Calculated properties

Within MPB, on r2SCAN with the gap of HSE06, BaLaNb2O3N3 (Pmc21) is found to have a smallest distance between the centers of two waveguides for 633 nm light of 614 nm.